## TaCr5 [Cmmm]
rev-vdW-DF2 results
remark: doubtful: it includes the strain energy of another functional's geometry
formation energy from the elements: 0.06 eV/atom